{"formula": "Si (silicon)", "case": "defect pair of S on a lattice site and Te on a lattice site, net spin 1 μB at charge +1 and 0 μB at charge 0", "xc": "r²SCAN + one-dimensional multiphonon theory with HSE06 coupling", "remark": "depends on the cell's size; other routes probably dominate; such values missed their lab check badly, and real capture can be far faster", "direct multiphonon electron capture cross-section at 300 K, charge state +1 [cm²]": 1.4e-14}
{"formula": "bare β-Si3N4(0001)", "case": "C atom (bonded to 3 H and N; C-N 1.44 Å; one of 2 alike) of intact adsorbed Ti(NMe2)4, coverage 0.67 per nm²", "xc": "PBEsol ΔSCF on r²SCAN+rVV10 geometries", "remark": "not checked against measurements; the surface is metastable, as it has a lower form; at best metastable, as a reacted form is lower", "core-level C 1s binding-energy shift relative to C bonded to 3 H and N in gaseous Ti(NMe2)4, a mean over 8 such atoms [eV]": 1.73}
{"formula": "Se-substitutional Si in freestanding ML 1T-ZrSe₂", "xc": "dielectric-dependent range-separated hybrid r²SCAN", "remark": "one charge is never the lowest in HSE06 (negative U); a charge is only barely stable; such values missed their lab check", "(−/2−) defect level above the top of the valence band [eV]": 1.34, "(−/2−) defect level below the bottom of the conduction band [eV]": 0.48, "ε(-1/-2) − E_vac [eV]": -5.16}
{"formula": "gaseous PH2(NH2)", "case": "name: aminophosphine", "xc": "binary-encounter-Bethe (BEB) theory on G0W0 levels//ωB97X-D3(BJ)", "remark": "this method missed its lab check", "peak electron-impact total ionization cross section (TICS) [Å²]": 7.39}